When Ti_Hf (8-fold site) in Hf5GaSn3 (space group P63/mcm) (1 in 20) is calculated with MACE-MPA-0 (machine-learned potential), the energy of substitution is 0.03 eV.

We ran AM05 on Au substituting for Zn in Cu2ZnSiSe4 (space group I-4) (1 in 4) (remark: doubtful: it includes the strain energy of another functional's geometry) and found that its energy of substitution is 1.61 eV.

When Ga_Si (next to 1 Ge and 3 Si) in ordered Ge0.25Si0.75 (space group P3m1) (1 in 27) is calculated with LAK (remark: doubtful: it includes the strain energy of another functional's geometry), the energy of substitution is 0.54 eV.

When Ga_Al (site 2 of 4) in InAl2N3 (space group P3m1) (1 in 12) is calculated with PET-OMat-S+D3(BJ) (machine-learned potential), the energy of substitution is 1.76 eV.

We ran DFT (PBE) on Pb_In (next to 3 As and 1 P) in ordered In0.5Ga0.5P0.5As0.5 (space group P3m1) (1 in 8) (remark: doubtful: it includes the strain energy of another functional's geometry) and found that its energy of substitution is 1.15 eV.

We ran DFT (PBE) on P substituting for As in Ag3AsS3 (space group R3c) (1 in 4) (remark: doubtful: it includes the strain energy of another functional's geometry) and found that its energy of substitution is 0.02 eV.

We ran r²SCAN+D3(BJ)-ATM on In_Ag in B11 ZrAg (space group P4/nmm) (1 in 16) (remark: doubtful: it includes the strain energy of another functional's geometry) and found that its energy of substitution is -0.10 eV.

When Zn_In in ordered Al0.5In0.5 (space group P4/mmm) (1 in 16) is calculated with r²SCAN+rVV10, the energy of substitution is 0.01 eV.

When Cl_O (next to 1 Ir and 2 Nb) in Ir2NbVO8 (space group Pmmm) (1 in 16) is calculated with r2SCAN meta-GGA (remark: doubtful: it includes the strain energy of another functional's geometry), the energy of substitution is 3.91 eV.

When Al_Ge in ordered RuGe0.25Si0.75 (space group R3) (1 in 4) is calculated with PET-OMAD-S+D3(BJ) (machine-learned potential), the energy of substitution is -0.48 eV.

When Si_N in a sheet of BN (1 in 16) is calculated with DFT (PBEsol), the energy of substitution is 7.92 eV.

We ran RPBE on B_Ge (site 9 of 15) in ordered Sn0.0625Ge0.9375 (space group Cm) (1 in 30) (remark: doubtful: it includes the strain energy of another functional's geometry) and found that its energy of substitution is 1.05 eV.

We ran MACE-MPA-0 (machine-learned potential) on Zn substituting for Al in CaLaAlO4 (space group I4mm) (1 in 5) and found that its energy of substitution is 5.32 eV.

We ran rev-vdW-DF2 on Ga_W in TaWTe4 (space group P-6m2) (1 in 4) and found that its energy of substitution is 1.66 eV.

We ran DFT (PBE) on Sb_Sn (site 1 of 2) in AuSn2 (space group Pbca) (1 in 16) and found that its energy of substitution is 0.07 eV.

We ran DFT (PBEsol) on a vanadium dopant on a Zr site in ZrTi5 (space group P-6m2) (1 in 4) and found that its energy of substitution is 0.44 eV.

We ran PET-OMat-S (machine-learned potential) on Cd substituting for In in In2GaAlO6 (space group P-6m2) (1 in 6) and found that its energy of substitution is 2.52 eV.

We ran rev-vdW-DF2 on Cl_Se (next to 3 Bi and 3 Sb) in SnBiSbSe4 (space group R3m) (1 in 16) and found that its energy of substitution is -0.18 eV.

When Ca substituting for Sr in tetragonal SrHfO3 (space group I4/mcm) (1 in 6) is calculated with rSCAN (remark: doubtful: it includes the strain energy of another functional's geometry), the energy of substitution is 0.33 eV.

When La_Rb in RbMo3Te3 (space group P63/m) (1 in 4) is calculated with PET-OMat-S (machine-learned potential), the energy of substitution is 0.10 eV.

We ran SevenNet-0+D3(BJ) (machine-learned potential) on Ge substituting for P in Li3PS4 (space group Fmm2) (under -0.75% of biaxial strain in the (110) plane (on the ordered crystal's own axes), 1 in 4) and found that its energy of substitution is 0.37 eV.

We ran PET-OMat-S (machine-learned potential) on Cl_S in ordered Ge0.5Si0.5S2 (space group I-4) (1 in 20) and found that its energy of substitution is 0.04 eV.

When Ni_Co in CaF2-type CoSi2 (1 in 8) is calculated with DFT-LDA (remark: doubtful: it includes the strain energy of another functional's geometry), the energy of substitution is 0.15 eV.

We ran PET-OMAD-S (machine-learned potential) on Cu_Au in Mg3Au (space group P63/mmc) (1 in 8) and found that its energy of substitution is 1.52 eV.